Calculations on AlLa<sub>4</sub>N<sub>3</sub> (space group P4mm, No. 99) with r²SCAN yield a surface energy of the lowest termination of the easiest face of 0.70 J/m² and a work function of the lowest termination of the easiest face of 2.02 eV. Calculations on Ac<sub>9</sub>BaGe<sub>2</sub>Se<sub>8</sub> (space group P4/nmm, No. 129) with r²SCAN yield a surface energy of the lowest termination of the easiest face of 0.33 J/m² and a work function of the lowest termination of the easiest face of 1.54 eV. Calculations on ZnCuSi<sub>3</sub>N<sub>5</sub> (space group P2<sub>1</sub>, No. 4) with r²SCAN yield a net moment of 0.0 μB per atom. With r²SCAN, we obtain for a dilute Cu impurity in WTa<sub>4</sub>Si<sub>3</sub> (space group I4/mcm, No. 140) a heat of solution of Cu of 0.63 eV, a heat of solution of Cu at saturation of 0.77 eV, a change of volume by one atom of Cu of 0.1 Å³ and an excess of the heat at saturation over that from the element of 0.14 eV. With r2SCAN+rVV10, we obtain for Cd<sub>2</sub>Sr<sub>3</sub>As<sub>2</sub>S<sub>2</sub> (space group R-3m, No. 166) a shear modulus of 34 GPa and a Young's modulus of 84 GPa. Calculations on Cu<sub>8</sub>Ba<sub>8</sub>KP<sub>8</sub> (space group P-3m1, No. 164) with HSE06 yield a calculated band gap of 0.0 eV. Calculations on NbCsTe<sub>3</sub> (space group C222<sub>1</sub>, No. 20) with r2SCAN+rVV10 yield a bulk modulus of 22 GPa. With r²SCAN, we obtain for InLiSeS (space group Pmc2<sub>1</sub>, No. 26) a shear modulus of 16 GPa and a Young's modulus of 41 GPa. Calculations on Ga<sub>9</sub>Mn<sub>2</sub> (space group P2<sub>1</sub>/c, No. 14) with r²SCAN yield a largest atomic moment of 3.04 μB, a magnetisation of 0.00 T, a size of the spin polarisation at Fermi level of 0.00 % and a lead of parallel spins over the best other order of -56 meV per magnetic atom. With r²SCAN, we obtain for Sr<sub>3</sub>Ge<sub>4</sub> (space group Cmcm, No. 63) a net moment of 0.0 μB per atom. Calculations on YSr<sub>2</sub>S<sub>3</sub> (space group I4/mmm, No. 139) with r2SCAN+rVV10 yield a calculated band gap of 0.0 eV. With r²SCAN, we obtain for Th<sub>3</sub>LaC<sub>4</sub> (space group R-3m, No. 166) a density of 9.48 g/cm³, a cohesive energy of 6.81 eV/atom and a states at Fermi level of 0.477 per eV per atom. Calculations on CuN<sub>2</sub>AsF<sub>6</sub> (space group P2<sub>1</sub>2<sub>1</sub>2<sub>1</sub>, No. 19) (no spin) with r2SCAN+rVV10 yield an energy of formation of -1.7 eV per atom. Calculations on Sr<sub>5</sub>O<sub>4</sub> (space group I4/m, No. 87) with r²SCAN yield an elongation of the equilibrium shape of 1, a flatness of the equilibrium shape of 1.06, a share of the equilibrium shape on its main form of face of 60 %, a mean surface energy of the equilibrium shape of 0.43 J/m², a formation energy of a 5 nm particle of -2.472 eV per atom and a sphericity of the equilibrium shape of 0.82. Calculations on a hydrogen interstitial (H<sub>i</sub>) in TcWTaC<sub>2</sub>N (space group Pmm2, No. 25) with r²SCAN yield a binding energy of one added H atom of -0.96 eV, a volume that one added H atom takes up of 2.5 Å³ and a change of the cell's net moment with one H atom added of 0.00 μB. Calculations on N on O's site in Na2TlVO4 (space group I-42m) with r2SCAN, against HSE06's band edges yield a defect's acceptor level, above the valence-band top of 1.63 eV, a defect's deepest level, from the nearer band edge of 1.63 eV and a defect's classical barrier to capture of 1.06 eV. Calculations on Al<sub>2</sub>InBeAsSe<sub>4</sub> (space group P1, No. 1) with r2SCAN+rVV10 yield a volume of 24 Å³ per atom. With r²SCAN, we obtain for Ti<sub>4</sub>Zr<sub>5</sub>N<sub>10</sub> (space group Cmc2<sub>1</sub>, No. 36) a net moment of 0.0 μB per atom. Calculations on 1T'-TaTe<sub>2</sub> (space group C2/m, No. 12) with r2SCAN+rVV10 yield a mean surface energy of the equilibrium shape of 0.38 J/m², a share of the equilibrium shape on its main form of face of 47 %, a flatness of the equilibrium shape of 2.38, an elongation of the equilibrium shape of 1.03, a sphericity of the equilibrium shape of 0.79 and a formation energy of a 5 nm particle of -0.330 eV per atom. With r²SCAN, we obtain for Sc17SnSe18S18 (space group P1) an energy above competing phases of 83 meV/atom. With r²SCAN, we obtain for NiWP<sub>2</sub> (space group P6<sub>3</sub>/mmc, No. 194) a density of 9.42 g/cm³, an energy above competing phases of -46 meV/atom, a cohesive energy of 5.36 eV/atom and a states at Fermi level of 0.24 per eV per atom. Calculations on Ga<sub>4</sub>Co<sub>3</sub>Fe (space group Im-3m, No. 229) with r²SCAN yield a net moment of 0.1 μB per atom. With r²SCAN, we obtain for the (11-20) surface of Ba3Ca4H12BrCl (space group P-6) a surface energy of 0.4 J/m². Calculations on LaCdPSe (space group P-3m1) with r2SCAN+rVV10 yield a density of 5.42 g/cm³ and a cohesive energy of 4.26 eV/atom. With r²SCAN, we obtain for WTc3C2 (space group P63/mmc) a net moment of 0.0 μB per atom. Calculations on AlInGe<sub>2</sub>Se<sub>2</sub> (space group R3m, No. 160) with HSE06 yield a calculated least direct gap of 1.30 eV and a calculated band gap with spin-orbit coupling of 1.26 eV. With HSEsol, we obtain for N<sub>3</sub>H<sub>12</sub>LiSn<sub>4</sub>F<sub>12</sub> (space group P1, No. 1) a calculated band gap of 4.9 eV. With HSE06, we obtain for orthorhombic HfCaO<sub>3</sub> a calculated least direct gap of 6.15 eV, a calculated band gap with spin-orbit coupling of 6.09 eV, a density of 6.96 g/cm³ and an energy above competing phases of -34 meV/atom. With r²SCAN, we obtain for Rh<sub>2</sub>Y<sub>2</sub>Si (11-1) (space group C2/c, No. 15) a surface energy of 1.3 J/m². Calculations on GaSmN (space group P4/nmm, No. 129) with r²SCAN (remark: 4f levels left out) yield a calculated band gap of 0.0 eV. With r2SCAN+rVV10, we obtain for In<sub>2</sub>SbAs (space group I-42d, No. 122) a net moment of 0.0 μB per atom. Calculations on SnCu<sub>2</sub>SrSe<sub>4</sub> (space group Ama2, No. 40) with HSEsol yield a net moment of 0.0 μB per atom.